Calculated properties

We ran Boltzmann equation in the hybrid HSE06+D3 on BN [#194] (remark: relaxed again to a c axis 18% shorter than its try's) and found that its anisotropy factor κ_lat(max)/κ_lat(min) at room temperature from the BTE with the HSE06 hybrid functional is 62.22, its off-diagonal fraction κOD/κL at room temperature from phonon Boltzmann transport at the HSE06 level is 0.08 %, its phonon ⟨Γ/ω⟩ at room temperature (HSE06, BTE) is 0.47 %, its min. principal κL (300 K, BTE, HSE06) is 4.84 W/(m·K) and its κl,avg (HSE06, T = 300 K) is 202.4 W/(m·K). In experiments on BN (cubic, F-43m), the thermal conductivity is 6 W/(cm K) (300 K).
We ran Boltzmann equation in the hybrid HSE06 on Ti4Sr3BaO12 [#107] and found that its anisotropy factor κ_lat(max)/κ_lat(min) at room temperature from the BTE with the HSE06 hybrid functional is 1.62, its min. principal κL (300 K, BTE, HSE06) is 2.96 W/(m·K), its phonon ⟨Γ/ω⟩ at room temperature (HSE06, BTE) is 5.92 % and its κl,avg (HSE06, T = 300 K) is 4.2 W/(m·K).